Simulation summary

the reaction Hacac* → acac* + H* on Ru(0001), Hacac: acetylacetone (enol), acac: acetylacetonate / rev-vdW-DF2 (remark: this method missed its lab check) / Ea from the adsorbed reactant: 0.61 eV / ETS relative to the gas-phase reactant: -1.17 eV
the reaction ZnBr* → Zn* + Br* on Mo(110) / rev-vdW-DF2 (remark: this method missed its lab check) / Ea from the adsorbed reactant: 0.05 eV
bond scission of adsorbed ZnF2 that gives ZnF* and F* on iridium (111) / RPBE//rev-vdW-DF2 / Ea from the adsorbed reactant: 0.11 eV / ETS relative to the gas-phase reactant: -0.59 eV
reaction Rh(acac)(cod)* → Rh(CH3C(O)CHC(CH2)O)(cod)* + H* on Rh(111) precovered with 2.5 CH3 per nm², 1.57 nm² cell, acac: acetylacetonate, cod: 1,5-cyclooctadiene / r²SCAN+rVV10//rev-vdW-DF2 (remark: the same calculation in rev-vdW-DF2 missed its lab check on clean surfaces' barriers; the layer rearranges into a higher form than its reference, and a lower one may exist; the search may have missed a lower arrangement of the layer; the slab's lower magnetic state isn't used) / Ea from the adsorbed reactant: 0.44 eV